First-principles data

When a N-on-C substitution (site 3 of 4) in Si2C (No. 8) (dopant: N, 25%) is calculated with r²SCAN, the length of lattice vector a is 14.41 Å, the b lattice parameter is 3.415 Å, the unit-cell parameter c is 7.123 Å, the mean nearest-neighbor distance dNN of the dopant site is 1.561 Å and the per-atom volume change ΔV/V0 is -0.690 %.

When neutral C at an interstitial site in intermetallic Ca2Zn3Ga4Sn (No. 115) (30-atom supercell, elemental reference states) is calculated with r²SCAN, the E_form is 2.55 eV.